First-principles data

crystal & case & functional & remark & result \\
\hline
unsupported 5-cation-layer ZrO₂ (-111) slab cleaved from the monoclinic P21/c phase & O → NH substitution, 2 per 44 Å² on each side & r2SCAN+rVV10 & not checked against measurements; sensitive to the arrangement of H & absolute value of the vacuum-level discontinuity across the film 0.00 eV; ionization energy shift with respect to the bare film (referenced to the bulk band edge, average of both faces) -1.10 eV \\
unsupported 6-cation-layer HfO₂ (001) slab cleaved from the monoclinic P21/c phase & double-sided NH₃ adsorption, 1 per side per 26 Å² cell & PBEsol on r2SCAN+rVV10 geometries & not checked against measurements; sensitive to the arrangement of H & absolute value of the vacuum-level discontinuity across the film 0.15 eV \\
unsupported 8-cation-layer Hf₀.₅Zr₀.₅O₂ (011) slab cleaved from the monoclinic P21/c phase & 2 H₂O adsorbed on each side of the slab per 38 Å² cell, alternating Hf and Zr cation planes & r2SCAN on r2SCAN+rVV10 geometries & not checked against measurements; sensitive to the arrangement of H & absolute value of the vacuum-level discontinuity across the film 0.12 eV \\